First-principles data

CoAgF$_{4}$ (Cmmm, No. 65), (0 1 0) surface plane, film thickness 7.2 Å by PBEsol (remark: not the ground state) -> surface energy 0.16 J/m2
Cu$_{2}$Nb (I4/mmm, No. 139), (1 0 0) surface plane, film thickness 6.8 Å by r²SCAN+SOC -> surface energy 2.26 J/m2
Bi$_{2}$Ti$_{3}$HfP$_{2}$ (P3m1, No. 156), (11-20) surface plane, film thickness 7.3 Å by r²SCAN+D3(BJ)+SOC (remark: doubtful: it includes the strain energy of another functional's geometry) -> surface energy 1.74 J/m2
CaSr$_{8}$ (I4/mmm, No. 139), (0 0 1) surface plane, film thickness 8.8 Å by PET-OMat-S (machine-learned potential) -> surface energy 0.31 J/m2
RhPt3 (I4/mmm), (100) surface, 3.9 Å film by PBEsol -> surface energy 2.36 J/m2
Zn$_{2}$KRbP$_{2}$ (P-3m1, No. 164), (11-20) surface plane, film thickness 6.1 Å by r²SCAN+rVV10 -> surface energy 0.68 J/m2
Ni$_{3}$PtSi$_{4}$ (P2$_{1}$/m, No. 11), (0 1 0) surface plane, film thickness 8.5 Å by LDA (remark: doubtful: it includes the strain energy of another functional's geometry) -> surface energy 2.17 J/m2
Cu$_{5}$Pt$_{7}$ (C2/m, No. 12), (0 1 0) surface plane, film thickness 12.1 Å by WC (remark: doubtful: it includes the strain energy of another functional's geometry) -> surface energy 2.48 J/m2